AlAs2Tl (P4/mmm, #123) by GGA-PBEsol → V/N 21.2 Å³ per atom
Ir5Mo7Pt3W (Pm, #6), +1% [001] uniaxial strain by GGA-PBEsol → V/N 14.7 Å³ per atom
KLiMn3O6 (C2, #5), 12 GPa by SevenNet-0 (machine-learned potential) → V/N 11.0 Å³ per atom
TiNb2CN2 (I4mm), -1.6% uniaxial strain along [001] by PET-OMat-S (machine-learned potential) → V/N 10.7 Å³ per atom